{"formula": "MgZn4Se4Te", "sg": "Imm2", "xc": "rVV10", "hole effective mass mh* harmonically averaged over directions [m_e]": 0.252}
{"formula": "CaAu2AgZn2", "sg": "P-3m1", "case": "-2% biaxial strain in the (0001) plane", "xc": "r2SCAN meta-GGA", "strain component in the direction normal to (0001) [%]": 2.802}
{"formula": "germanium carbide", "sg": "R-3m", "case": "(0001) plane strained biaxially by -1.5%", "xc": "HSE06 hybrid DFT", "calculated smallest valence-to-conduction band gap at the same k-point [eV]": 3.058}
{"formula": "Ru8Ga", "sg": "I4/mmm", "xc": "DFT (PBEsol)", "E_f [eV atom⁻¹]": 0.03}
{"formula": "calcium tungstate", "sg": "I4_1/amd", "xc": "PET-OMAD-S (machine-learned potential)", "Hill-averaged shear modulus GH [GPa]": 27.21, "Young's modulus (Voigt–Reuss–Hill average) [GPa]": 73.01, "relative energy vs. the I41/a polymorph [meV atom⁻¹]": 50.18, "Poisson's ratio (Hill)": 0.341, "longitudinal wave velocity of the polycrystalline aggregate [km/s]": 4.601, "polycrystalline shear wave velocity [km/s]": 2.258, "measured": "CaWO4 (I41/a): Young's modulus = 96 GPa; CaWO4 (tetragonal, I41/a): shear modulus = 37.23 GPa (293 K, Hill average of single-crystal elastic constants), Poisson's ratio = 0.299 (293 K, Hill average of measured adiabatic single-crystal elastic constants), longitudinal speed of sound = 4.553 km/s (295 K, Hill average of single-crystal elastic constants), transverse speed of sound = 2.465 km/s (295 K, Hill average of measured adiabatic single-crystal elastic constants)"}
{"formula": "WPd3In2", "sg": "P4/mmm", "xc": "PET-OMat-S (machine-learned potential)", "elastic constant C44 [GPa]": 53.83, "Poisson's ratio (Hill)": 0.363, "longitudinal wave velocity of the polycrystalline aggregate [km/s]": 4.095, "polycrystalline shear wave velocity [km/s]": 1.897, "elastic Debye temperature θD [K]": 247.3}
{"formula": "Ag2AcScSe4", "sg": "P2/m", "xc": "EV93", "electron effective mass [m_e]": 0.71}
{"formula": "MoSi2-type Au2Al", "case": "+0.8% axial strain in the [110] direction", "xc": "EAM (force field)", "atomic volume [Å³ per atom]": 17.4}
{"formula": "Mg5Y3", "sg": "I4/mmm", "xc": "HISS", "density of states within about 0.2 eV of the Fermi energy [states/eV per atom]": 0.475}
{"formula": "TlZnInI2Br4", "sg": "C2", "xc": "DFT-LDA", "calculated smallest valence-to-conduction band gap at the same k-point [eV]": 1.715}
{"formula": "BaSnWO6", "sg": "P312", "xc": "DFT (PBEsol)", "electron effective mass [m_e]": 0.64}
{"formula": "Pb3CdSnS5", "sg": "R3m", "case": "+1% uniaxial strain along [0001]", "xc": "DFT (PBEsol)", "atomic volume [Å³ per atom]": 24.1}
{"formula": "Mg2HfTiO6", "sg": "R3", "xc": "SevenNet-l3i5 (machine-learned potential)", "Hill-averaged shear modulus GH [GPa]": 79.57, "Young's modulus (Voigt–Reuss–Hill average) [GPa]": 205.1, "frequency of the highest optical mode at Γ in the computed cell [cm⁻¹]": 744.3, "E_mix (ref. MgTiO3 and MgHfO3, both R3c) [meV atom⁻¹]": 13.60, "Poisson's ratio (Hill)": 0.289, "longitudinal wave velocity of the polycrystalline aggregate [km/s]": 6.921}
{"formula": "La2CdCuSi2", "sg": "P-6m2", "xc": "DFT (PBEsol)", "E_f [eV atom⁻¹]": -0.55}
{"formula": "Y2SiMoO8", "sg": "I-4", "case": "(001) plane strained biaxially by +2.4%", "xc": "DFT (PBEsol)", "remark": "without LO-TO splitting", "ω_max(Γ) [cm⁻¹]": 856}
{"formula": "In3GaN2As2", "sg": "Cm", "case": "+1% biaxial strain in the (010) plane", "xc": "HSE06 hybrid DFT", "calculated band gap [eV]": 0.00}
{"formula": "CaYPd4Al2", "sg": "P-6m2", "xc": "r2SCAN meta-GGA", "E_f [eV atom⁻¹]": -0.89}
{"formula": "MgNiIn", "sg": "I4mm", "xc": "DFT (PBEsol)", "bulk modulus B0 [GPa]": 79}
{"formula": "Zn3HgS3Se", "sg": "Pm", "xc": "SevenNet-l3i5 (machine-learned potential)", "E_f [eV atom⁻¹]": -0.59}
{"formula": "platinum", "case": "uniaxial strain ∥ [111]: +3%, transverse dimensions constant", "xc": "r2SCAN meta-GGA", "electrical resistivity at 300 K [uOhm cm]": 13.0, "measured": "unstrained Pt (Fm-3m): resistivity = 10.6 μΩ cm (wire)"}
{"formula": "Au3NbTe4", "sg": "P-43m", "xc": "r2SCAN meta-GGA", "atomic volume [Å³ per atom]": 30.9}
{"formula": "xenotime-type scandium phosphate", "xc": "PET-OMAD-S (machine-learned potential)", "lattice thermal conductivity (κxx + κyy + κzz)/3 at 300 K [W/m-K]": 16.26, "κph(300 K) perpendicular to the c axis [W/m-K]": 13.02, "lattice thermal conductivity parallel to c (300 K) [W/m-K]": 22.75, "average lattice thermal conductivity of the isotopically pure crystal at 300 K [W/m-K]": 16.29}
{"formula": "Y3TiN4", "sg": "Cmmm", "xc": "r2SCAN+rVV10", "density of states within about 0.2 eV of the Fermi energy [states/eV per atom]": 0.202}
{"formula": "Y2VAsO8", "sg": "I-4m2", "xc": "r2SCAN+D3(BJ)-ATM", "static dielectric constant": 10.0}